Computed values

Within PET-OMat-S (machine-learned potential), InZn₂ (space group I4/mmm, no. 139) is found to have a heat of formation of 0.1 eV atom⁻¹. Within r²SCAN, ZrV₂GaN (space group Cmcm, no. 63) is found to have a heat of formation of -0.8 eV atom⁻¹.